DFT results

With r2SCAN, we obtain for Zr₃TiNbBeB₉ (space group P3m1) a ρ_ph(300 K) along the best-conducting direction (r2SCAN) of 8.01 μΩ-cm, a resistivity ratio of the least conductive to the most conductive direction at the r2SCAN level of 1.36, a phonon-limited resistivity at 77 K from the Ziman formula (r2SCAN) of 0.39 μΩ-cm, a phonon-limited (1/ρ)(dρ/dT) at T = 300 K from r2SCAN of 0.522 % per K, a Drude momentum relaxation time at T = 300 K calculated with r²SCAN of 44.5 fs and an intraband plasma energy at the r2SCAN level of 3.53 eV.
With r2SCAN, we obtain for NaMgCl₃ (space group Pnma) a high-frequency dielectric constant ε_∞ (r2SCAN) of 2.74.